r2SCAN+rVV10 on rescaled r2SCAN geometries gives I trapped at a vacancy of Ti in Ti2N in P42/mnm (I next to 8 Ti and 2 N, host N displaced off the lattice sites) (remark: not checked against measurements; the lowest interstitial has a host atom off its site, which may take a high barrier to reach; in the undisturbed crystal it would dissolve less, bind to vacancies more strongly and perhaps move faster; the small cell strains the interstitial, raising its energy) a binding energy of interstitial iodine to the vacancy excluding ZPE (positive for attraction) of 5.54 eV and an I–vacancy binding energy (relative to interstitial I, positive for attraction, with r2SCAN ZPE correction) of 5.55 eV.